According to LDA, CuAu-I ordered Ga0.5In0.5As has a lowest optical phonon at the zone centre (negative if imaginary) of 55.88 cm⁻¹.
According to PET-OMat-S (machine-learned potential), tetragonal CMoSi in I4mm ((001) in-plane biaxial strain of +1.6%) has a lowest optical phonon at the zone centre (negative if imaginary) of 173.4 cm⁻¹.
At the PET-OMat-S (machine-learned potential) level, orthorhombic CrNa2O4 in Cmcm shows a lowest optical phonon at the zone centre (negative if imaginary) of 43.83 cm⁻¹.
According to MACE-MPA-0 (machine-learned potential), orthorhombic ordered LiTa0.5Nb0.5S3 in Pmc21 has a lowest optical phonon at the zone centre (negative if imaginary) of 36.50 cm⁻¹.
According to PBEsol, monoclinic GeN2OSi in P21 ((100) in-plane biaxial strain of +1%) has a lowest optical phonon at the zone centre (negative if imaginary) of 154.7 cm⁻¹, a mean electronic relative permittivity of 3.704 and a long-wavelength refractive index (mean over directions) of 1.924.
At the PBEsol level, monoclinic AgNbO3 in C2/m shows a lowest optical phonon at the zone centre (negative if imaginary) of -62.15 cm⁻¹.
According to SevenNet-0 (machine-learned potential), monoclinic Ag2CuIn3Sn2 in Pm (remark: doubtful: it relaxed to a cell whose proportions differ from the given one's by over 8%) has a lowest optical phonon at the zone centre (negative if imaginary) of 30.01 cm⁻¹.
At the LDA level, rhombohedral ordered AlP0.5Sb0.5 in R3m ((0001) in-plane biaxial strain of +1%) shows a lowest optical phonon at the zone centre (negative if imaginary) of 75.47 cm⁻¹.
At the PBE level, an atomically thin sheet of F4Ge shows a lowest optical phonon at the zone centre (negative if imaginary) of 130.7 cm⁻¹.
According to PBE, α-NiS in P63/mmc (+3.6% biaxial strain in the (0001) plane, other dimensions held) has a lowest optical phonon at the zone centre (negative if imaginary) of 25.11 cm⁻¹.
According to r2SCAN, an atomically thin sheet of CaH2O2 has a lowest optical phonon at the zone centre (negative if imaginary) of 249.1 cm⁻¹.
At the PBEsol level, orthorhombic AsGaPTl in Pmm2 ((001) biaxial strain, ε∥ = +1.5%, ε⊥ = 0) shows a lowest optical phonon at the zone centre (negative if imaginary) of 49.80 cm⁻¹.
According to PET-OMAD-S (machine-learned potential), tetragonal GaIn2PSb2 in I-4m2 (uniaxial [001] strain of +2%) has a lowest optical phonon at the zone centre (negative if imaginary) of 45.96 cm⁻¹.
According to PBE, Ga3PAs2 in Cm (-1% uniaxial strain along [010]) has a lowest optical phonon at the zone centre (negative if imaginary) of 64.92 cm⁻¹.
According to PBEsol, tetragonal GaO4V in P-421m has a lowest optical phonon at the zone centre (negative if imaginary) of -190.7 cm⁻¹.
According to LDA, β-GaSe in P63/mmc (+2.4% biaxial strain in the (0001) plane) has a lowest optical phonon at the zone centre (negative if imaginary) of 19.48 cm⁻¹.